DFT results

compound; case; method; remark; quadrupole coupling C_Q of ¹⁷O [MHz]
low-density a-InGaZnO4 model with ρ = 5.53 g·cm⁻³; "O atom (bonded to 1 In, 1 Ga and 1 Zn; 3.86 Å from the defect) at an O vacancy (charge +2; the missing O was bonded to 1 In, 1 Ga and 1 Zn; nearest metals Zn at 2.4 Å, In at 2.5 Å, Ga at 2.7 Å, Zn at 3.0 Å and In at 3.2 Å)"; LAK on r2SCAN geometries; "such values missed their lab check; a learned potential made the glass"; 4.47